Formula, Space group, Case, Functional, Remark, γ_surf [J m-2]
(22-1) Cd7BeIn16Br32 surface, C2/m, -, r2SCAN, perhaps lowered by a distortion, 0.1
(021) AgPbBr3 surface, Cmcm, -, r2SCAN+rVV10, may be polar, 0.5
(010) M-type LuTaO4 surface, C2/c, -, r2SCAN, -, 0.8
(11-20) Zr5CSb3 surface, P63/mcm, -, r2SCAN, -, 1.2
(103) Hf3TaRu4 surface, P4/mmm, -, r2SCAN, -, 2.5
(130) LaSi2P6 surface, Cmc21, -, r2SCAN, may be polar, 0.8
ZrTi3N, Pm-3m, (100) surface, r2SCAN, -, 1.7
(101) BaPd3Si surface, Imma, -, r2SCAN+rVV10, -, 1.3